Computed values

When O5 Ru1 W1 [Pmma] is calculated with GGA-PBEsol, the frequency of the lowest Γ-point optical mode (negative values denote imaginary frequencies) is 43.05 cm^-1.
We ran PET-OMat-S+D3(BJ) (machine-learned potential) on AgGaP2S6 [C2] and found that its frequency of the lowest Γ-point optical mode (negative values denote imaginary frequencies) is 26.70 cm^-1.
We ran GGA-PBEsol on As1 Sc4 Te3 [I4/mmm] and found that its frequency of the lowest Γ-point optical mode (negative values denote imaginary frequencies) is 43.30 cm^-1.
We ran PET-OMAD-S (machine-learned potential) on Ag7Cu [P4/mmm] and found that its frequency of the lowest Γ-point optical mode (negative values denote imaginary frequencies) is 48.19 cm^-1.
We ran GGA-PBEsol on Hf6CN5 [Cmmm] and found that its frequency of the lowest Γ-point optical mode (negative values denote imaginary frequencies) is 128.7 cm^-1.
When Nb1 Rh5 Zr6 [Immm] is calculated with GGA-PBEsol, the frequency of the lowest Γ-point optical mode (negative values denote imaginary frequencies) is 78.29 cm^-1.
When Cl6 Li1 Rb2 Ti1 [P$\bar{3}$m1] is calculated with MACE-MPA-0 (machine-learned potential), the frequency of the lowest Γ-point optical mode (negative values denote imaginary frequencies) is 32.63 cm^-1.
When AgInSn3 [C2/m] is calculated with SevenNet-0 (machine-learned potential), the frequency of the lowest Γ-point optical mode (negative values denote imaginary frequencies) is 17.59 cm^-1.
When CaNiO3 [I4/mcm] is calculated with CHGNet 0.3.0 (machine-learned potential), the frequency of the lowest Γ-point optical mode (negative values denote imaginary frequencies) is -133.9 cm^-1.
When Co2 Ni1 Ru3 [P3m1] is calculated with r²SCAN, the frequency of the lowest Γ-point optical mode (negative values denote imaginary frequencies) is 78.31 cm^-1.
We ran GGA-PBEsol on La1 Mg1 Pd2 [R$\bar{3}$m] and found that its frequency of the lowest Γ-point optical mode (negative values denote imaginary frequencies) is 90.54 cm^-1.
When Bi1 In2 Ni1 Pd1 [P3m1] is calculated with MACE-MPA-0 (machine-learned potential), the frequency of the lowest Γ-point optical mode (negative values denote imaginary frequencies) is 63.73 cm^-1.
We ran GGA-PBEsol on Mg1 Pb3 S4 [R$\bar{3}$m] and found that its frequency of the lowest Γ-point optical mode (negative values denote imaginary frequencies) is 40.98 cm^-1.
We ran EAM (force field) on Al1 Co1 Cu1 Ni1 [F$\bar{4}$3m] and found that its frequency of the lowest Γ-point optical mode (negative values denote imaginary frequencies) is 183.9 cm^-1.
When Au2 P1 Sr1 [I$\bar{4}$m2] is calculated with SevenNet-0 (machine-learned potential), the frequency of the lowest Γ-point optical mode (negative values denote imaginary frequencies) is 40.31 cm^-1.
We ran PET-OMAD-S (machine-learned potential) on Bi1 Pt2 Y2 [P4/mbm] and found that its frequency of the lowest Γ-point optical mode (negative values denote imaginary frequencies) is 57.24 cm^-1.
When FrAgS [Cmcm] is calculated with GGA-PBEsol, the frequency of the lowest Γ-point optical mode (negative values denote imaginary frequencies) is 24.19 cm^-1.
When Bi1 Sc2 Se1 [R3m] is calculated with PET-OMAD-S (machine-learned potential), the frequency of the lowest Γ-point optical mode (negative values denote imaginary frequencies) is 98.44 cm^-1.
We ran GGA-PBEsol on ordered Ta$_{0.2}$Nb$_{0.8}$ [I4/m] and found that its frequency of the lowest Γ-point optical mode (negative values denote imaginary frequencies) is 123.6 cm^-1.
We ran GGA-PBEsol on As2 Ba1 Na4 [R$\bar{3}$m] and found that its frequency of the lowest Γ-point optical mode (negative values denote imaginary frequencies) is 63.27 cm^-1.
When LaRhCuZn [R3m] is calculated with MACE-MPA-0 (machine-learned potential), the frequency of the lowest Γ-point optical mode (negative values denote imaginary frequencies) is 61.93 cm^-1.
When Ga2 Ru1 Y6 [P$\bar{6}$2m] is calculated with GGA-PBEsol, the frequency of the lowest Γ-point optical mode (negative values denote imaginary frequencies) is 66.26 cm^-1.
We ran GGA-PBEsol on Br2 Cl4 Tl2 Zr1 [C2/m] and found that its frequency of the lowest Γ-point optical mode (negative values denote imaginary frequencies) is 21.02 cm^-1.
When Ge2 Ni3 Pd3 Si1 [P$\bar{6}$2m] is calculated with GGA-PBEsol, the frequency of the lowest Γ-point optical mode (negative values denote imaginary frequencies) is 103.2 cm^-1.
When Au1 Pd4 Sc1 [Cmmm] is calculated with PET-OMAD-S (machine-learned potential), the frequency of the lowest Γ-point optical mode (negative values denote imaginary frequencies) is 105.9 cm^-1.
We ran GGA-PBEsol on Pb2CdSTe2 [P-3m1] and found that its frequency of the lowest Γ-point optical mode (negative values denote imaginary frequencies) is 48.63 cm^-1.
When Ni5 Se2 Si1 [I4/mmm] is calculated with rVV10, the frequency of the lowest Γ-point optical mode (negative values denote imaginary frequencies) is 87.02 cm^-1.
When Co1 Ge2 O6 Sr1 [C2/c] is calculated with rigid-ion Morse (force field), the frequency of the lowest Γ-point optical mode (negative values denote imaginary frequencies) is 75.41 cm^-1.
When SrCa3Rh [P-1] is calculated with GGA-PBEsol, the frequency of the lowest Γ-point optical mode (negative values denote imaginary frequencies) is 37.32 cm^-1.
When Ge4 Mo3 Zr2 [P2$_1$/c] is calculated with PET-OMat-S (machine-learned potential), the frequency of the lowest Γ-point optical mode (negative values denote imaginary frequencies) is 65.97 cm^-1.
When Au6 Bi2 Ge1 [P$\bar{3}$m1] is calculated with PET-OMat-S (machine-learned potential) (remark: doubtful: it relaxed to a cell whose proportions differ from the given one's by over 8%), the frequency of the lowest Γ-point optical mode (negative values denote imaginary frequencies) is 15.50 cm^-1.
We ran EAM (force field) on Co1 Cu1 Ni2 [R$\bar{3}$m] and found that its frequency of the lowest Γ-point optical mode (negative values denote imaginary frequencies) is 94.12 cm^-1.